Simulation summary

1. Hg4Cr2As3I3 (Pm), -0.75% biaxial strain in the (100) plane: PET-OMat-S (machine-learned potential) volume 33.0 Å³ per atom
2. Y₃AlO₆ (R3, rhombohedral), lattice fixed to that of In₃AlO₆: DFT (PBEsol) theoretical smallest direct gap 5.072 eV
3. ordered GaP₀.₇₅As₀.₂₅ (R3̄m, rhombohedral), lattice fixed to that of In₄P₃As: RPBE density of states within about 0.2 eV of the Fermi level 0.558 states/eV per atom
4. Fe₂PtNi (P2/m, monoclinic), ε_biax = +1.5% in the (001) plane: DFT (PBE) density of states within about 0.2 eV of the Fermi level 0.952 states/eV per atom, mean Fermi velocity 2.946 10⁵ m/s, spin polarisation near the Fermi level -63.31 %, largest spin moment on one atom 2.839 μB, energy relative to the unstrained cell 6.583 meV/atom, mean in-plane stress, positive in tension 5.245 GPa
5. ordered In₀.₅Ga₀.₅Te (P6̄m2, hexagonal): MACE-MPA-0+D3(BJ) (machine-learned potential) volume 31.6 Å³ per atom
6. dhcp Pd, ε_biax = +3% in the (0001) plane: DFT (PBE) lowest optical phonon at the zone centre (negative if imaginary) 59.28 cm⁻¹
7. MgZn2-type HfAl₂: DFT (PBE) volume 17.4 Å³ per atom
8. Pb₂CGe (Pmn2₁, orthorhombic): PBE+D3 density of states within about 0.2 eV of the Fermi level 0.139 states/eV per atom